rhombohedral Ge3Te4 in R-3m, No. 166, (01-15) slab
functional: r2SCAN meta-GGA
surface energy γ: 0.17 J/m²

monoclinic LiFeSi4O10 in P2/c, No. 13, neutral vacancy on the iron sublattice
functional: r²SCAN+U
total magnetic moment difference (cell with one vacancy minus perfect cell): -6 Bohr magnetons

hexagonal SrZnOTe in P63mc, No. 186
functional: r²SCAN+rVV10
D_calc: 5.32 g/cm³
ΔE vs. competing phases: 12 meV per atom
cohesive energy per atom: 4.06 eV atom⁻¹

Ba3CaNb2O9 in P-3m1
functional: HSE06 hybrid DFT
computed E_gap: 4.31 eV

monoclinic BiSb3Se6 in P21/m, No. 11, (103) slab
functional: r²SCAN+rVV10
surface energy γ: 0.29 J/m²

SnIrSe in Pbca
functional: r2SCAN meta-GGA
ΔEf: -0.37 eV atom⁻¹

rhombohedral HfHS in R-3m, No. 166
functional: r²SCAN+rVV10
net spin moment: 0.00 μB per atom

monoclinic Y2VO5 in C2/c, No. 15
functional: HSE06 hybrid DFT
computed direct band gap: 2.78 eV
D_calc: 4.55 g/cm³
ΔE vs. competing phases: 50 meV per atom

chalcopyrite LiAlTe2
functional: r²SCAN+rVV10
elongation of the Wulff shape: 1.12
flatness of the equilibrium crystal habit: 1
Wulff area fraction of the main facet family: 39 %
average surface energy of the equilibrium crystal shape: 0.50 J/m²
5 nm particle formation energy: -0.707 eV atom⁻¹
particle sphericity from the Wulff construction: 0.93

rhombohedral Sc2SbS in R-3m, No. 166
functional: r2SCAN meta-GGA
ΔEf: -1.55 eV atom⁻¹

tetragonal LiBa4CuO4(CO3)2 in I-42m, No. 121
functional: r2SCAN meta-GGA
modulus of rigidity (G): 37 GPa
Young modulus: 96 GPa

tetragonal Mg2CdSe3 in I-4m2, No. 119
functional: r²SCAN+rVV10
computed E_gap: 2.37 eV

orthorhombic ordered Cs0.5K0.5PbCl3 in Amm2, No. 38
functional: r²SCAN+rVV10
D_calc: 3.93 g/cm³
ΔE vs. competing phases: 50 meV per atom
cohesive energy per atom: 3.35 eV atom⁻¹

tetragonal Sc4SiSe3 in I4/mmm, No. 139
functional: r²SCAN+rVV10
elongation of the Wulff shape: 1.06
flatness of the equilibrium crystal habit: 1
average surface energy of the equilibrium crystal shape: 0.81 J/m²
5 nm particle formation energy: -1.496 eV atom⁻¹
particle sphericity from the Wulff construction: 0.82
proportion of the equilibrium crystal habit covered by {001} faces: 30.7 %

orthorhombic Ba2AlGe2 in Ibam, No. 72, (110) slab
functional: r2SCAN meta-GGA
surface energy γ: 0.47 J/m²

4H-ZnS, interstitial gold
functional: the study of a defect in DD-RSH-CAM (with r²SCAN's lattice and size correction)
DD-RSH-CAM donor transition level below the conduction band minimum: 0.88 eV
defect acceptor level above the VBM (DD-RSH-CAM): 3.50 eV
depth of the deepest CTL from the closest band edge (DD-RSH-CAM functional): 0.88 eV

tetragonal LiScO2 in I41/amd, No. 141
functional: HSE06 hybrid DFT
computed E_gap: 5.74 eV

rock salt PbSe, interstitial hydrogen
functional: the study of a defect in DD-RSH-CAM (with r²SCAN+rVV10's lattice and size correction)
DD-RSH-CAM formation energy of H_i⁺ at the VBM referenced to H2 gas: 1.36 eV

orthorhombic Ho2Al3 in Fdd2, No. 43, (100) slab
functional: r2SCAN meta-GGA
electron work function: 3.56 eV

orthorhombic Hf3ZnN in Cmcm, No. 63, (130) slab
functional: r²SCAN+rVV10
surface energy γ: 2.21 J/m²

triclinic Mo2AlGe3 in P1, No. 1, (2-12) slab
functional: r2SCAN meta-GGA
surface energy γ: 1.74 J/m²

orthorhombic ZrGeTe4 in Cmc21, No. 36
functional: rev-vdW-DF2
D_calc: 6.30 g/cm³
ΔE vs. competing phases: -5 meV per atom

PbSb2O6-type CaSb2O6 in P-31m, (0001) surface
functional: the study of adsorption in HSE06 (starting from r²SCAN's structures)
CO adsorption energy (HSE06): -0.35 eV

ScFeAl in Cmcm
functional: r2SCAN meta-GGA
compression modulus: 99 GPa

MnPd2Al4 in R-3m, elements: metals
functional: r2SCAN meta-GGA
minimum site-exchange energy of two unlike atoms: 0.38 eV

CdZn2O3 in Cmc21
functional: HSE06 hybrid DFT
computed E_gap: 1.87 eV

monoclinic Hg3SeS2 in Cc, No. 9, interstitial zinc
functional: a hydrogen-like model (on r²SCAN+rVV10's band mass)
remark: a hydrogen-like estimate
donor CTL below the CB minimum: 0.00 eV
trap depth of the deepest defect level, relative to the nearest band edge: 0.01 eV

monoclinic Ge(TeO3)2 in P21/c, No. 14
functional: G0W0 from r²SCAN
computed difference between the direct and fundamental G0W0 band gaps without excitonic effects: 0.05 eV

tetragonal Nb4O5 in P42/nmc, No. 137, (201) slab
functional: RPBE
energy of nitrogen adsorption with the revised Perdew–Burke–Ernzerhof (RPBE) functional: -2.84 eV

CuAl2AsSe2 in I-4m2
functional: r2SCAN meta-GGA
volume per atom: 22.0 A^3/atom

Hf2CoSi2 in C2/m, dilute Cd solute
functional: r2SCAN meta-GGA
solution energy of Cd: 1.63 eV
cadmium solution energy E_sol at saturation: 1.63 eV
volume change per Cd solute atom: 8.9 Å^3

trigonal CsSnSbTe3 in P3m1, No. 156
functional: r²SCAN+rVV10
D_calc: 5.72 g/cm³
ΔE vs. competing phases: 19 meV per atom
cohesive energy per atom: 2.94 eV atom⁻¹